Crystal	System	Functional	Remark	Log10 of the equilibrium constant at 25 °C
aqueous ligand exchange reaction [Ge(OH)6]²⁻ + C6H6O → [Ge(C6H5O)(OH)5]²⁻ + H2O	ligand, in any protonation state: phenolate	ωB97M-V/SMD//B3LYP-D4 with 12 explicit outer waters plus a DLPNO-CCSD(T) correction found without them	not checked against measurements, and ωB97M-V/SMD's mean absolute error on binding constants is 2.5 log units	2.3